Simulation summary

formula, space group, system, theory, remark, largest single-site spin moment (m_max) [μB]
monoclinic MgSnFeF6, C2, "(100)-oriented surface, film 5.3 angstroms in thickness", PBEsol, -, 3.329
copper germanate (CuGeO3), -, ultrathin sheet, LDA, -, 0.000
α-silver gallium oxide, -, "Cr_{Ga}, 25% Cr doping", HSE06, doubtful: two programs disagree under PBEsol, 2.894
tetragonal Y2MnAuC, P4/mmm, "O_{C}, 1 of 6 replaced", r2SCAN, doubtful: the result may have an error that comes from the set-up or the analysis, 3.201
BaRuO4, I41/a, -, TASK, not the ground state, 1.148
tetragonal gadolinium fluorosulfide (GdSF), P4/nmm, "neutral V_{F}, 24-atom simulation cell", HSE06, doubtful, 6.866
PdCoO2 delafossite, -, "Ru_{Pd}, 1 of 7 replaced", r2SCAN, "doubtful: differences from other cells or methods may come from unequal k-meshes, smearings or other settings", 1.403
cubic Cs3SO4F, P-43m, "neutral O_{i}, 36-atom simulation cell", PBEsol, "doubtful: differences from other cells or methods may come from unequal k-meshes, smearings or other settings", 1.446